Simulation summary

Task: estimate the r2SCAN result for the (010) surface plane of Ca4PBr5 (C2/m, monoclinic) (8.3 Å thick layer).
Answer: electron affinity χ 2.13 eV

Task: estimate the PBEsol result for the (100) surface plane of MgAg2GeTe4 (I-42m, tetragonal) (9.5 Å thick layer).
Answer: electron affinity χ 4.80 eV

Task: estimate the EV93 result for the (110) surface of RbCl2F (P4/mmm) (11.2 Å film).
Answer: electron affinity χ 3.07 eV

Task: estimate the r2SCAN+D3(BJ) result for a 2D form of Hf3ZrSe6Te2 (Cm, monoclinic) (2 monolayers).
Answer: electron affinity χ 4.98 eV

Q: What does PBEsol give for the (11-20) surface plane of SiSn (P6_3mc, hexagonal) (hydrogen-terminated film, 8.4 Å thick)?
A: The electron affinity χ is 3.29 eV.

Q: What does LDA give for the (100) surface plane of KHI2 (I4/mcm, tetragonal) (3.9 Å thick layer)?
A: The electron affinity χ is 1.81 eV.

Q: What does r2SCAN+D3(BJ) give for a 2D form of In8Te3Se3S2 (remark: doubtful)?
A: The electron affinity χ is 4.17 eV.

Q: What does PBEsol give for the (100) surface of Mg3MoN4 (C2/m) (9.0 Å film)?
A: The electron affinity χ is 2.62 eV.